| Compound | Symmetry | System | Method | Result |
|---|---|---|---|---|
| Ca2CoTeO6 | P21/c | (010) surface, 8.4 Å film | HSE06 | calculated band gap 1.64 eV |
| BaIrIn2 | R3m | (11-20) face, film 7.0 angstroms in thickness | PBEsol | density of states within about 0.2 eV of the Fermi level 0.455 states/eV per atom |
| Ca3Pd4Sn2 | C2/m | gallium atom occupying a tin lattice site (Ga(Sn)), 1 of 8 replaced | GAM | density of states within about 0.4 eV of the Fermi level 0.499 states/eV per atom |
| NbW3Mo2 | Imma | (001) face, film 9.0 angstroms in thickness | r2SCAN | surface energy 3.17 J/m² |
| Co3Al4 | R-3m | (0001) face, film 12.8 angstroms in thickness | HSE06 | density of states within about 0.2 eV of the Fermi level 0.509 states/eV per atom |
| FeNi5P | P4/mmm | - | PBEsol | lattice constant a 3.547 Å; lattice constant c 6.142 Å; density 8.170 g/cm³; mean distance to the nearest neighbour 2.292 Å; mean distance from P to its 8 nearest neighbours 2.213 Å |
| In5N2AsSb2 | Cm | (010) face, film 4.0 angstroms in thickness | r2SCAN | mean distance to the nearest neighbour 2.270 Å; distance between the film's outermost nuclei 3.888 Å; shortest distance between two atoms 2.061 Å |
| HfGe2 | P6_222 | - | r2SCAN | density of states within about 0.2 eV of the Fermi level 0.340 states/eV per atom |
| ZrNbMn4 | P-3m1 | (10-10) face, film 8.3 angstroms in thickness | r2SCAN | density of states within about 0.2 eV of the Fermi level 0.915 states/eV per atom; spin polarisation near the Fermi level 1.85 %; largest spin moment on one atom 3.986 μB |
| NbSiSe | P4/nmm | two-dimensional crystal, 1 ML | r2SCAN+D3(BJ) | formation energy -0.71 eV per atom |
| Ag2SiSe3 | Cmc2_1 | - | r2SCAN | volume 24.7 Å³ per atom |
| Y2IrNi | Amm2 | (010) face, film 11.6 angstroms in thickness | MACE-MPA-0 (machine-learned potential) | surface energy 1.27 J/m² |
| Sc2GaAl2N5 | R-3m | - | GW (G0W0@r2SCAN) | calculated widest gap near the Fermi level 2.488 eV; calculated gap between filled and empty levels 2.488 eV |
| Co6Pd | R-3m | iridium atom occupying a cobalt lattice site (Ir(Co)) (site 1 of 3), Ir doping level: 16.7% | optB86b-vdW | density of states within about 0.4 eV of the Fermi level 1.251 states/eV per atom; spin polarisation near the Fermi level -44.55 %; net spin moment of the cell 8.772 μB; largest spin moment on one atom 1.737 μB |
| LaY3Hf3ZrO14 | R-3m | - | SevenNet-0 (machine-learned potential) | elastic constant C44 86.96 GPa; highest zone-centre vibration of the computed cell 767.0 cm⁻¹; energy of mixing from LaY3Hf4O14 and LaY3Zr4O14 in the R-3m structure 0.088 meV/atom; Poisson's ratio (Hill average) 0.282; longitudinal speed of sound in a polycrystal 6.298 km/s; transverse speed of sound in a polycrystal 3.467 km/s |
| Hf4SeS | P-6m2 | neutral selenium-on-sulfur antisite defect (Se(S)), relative to the pure elements, supercell of 24 atoms | PBEsol | formation energy 0.85 eV |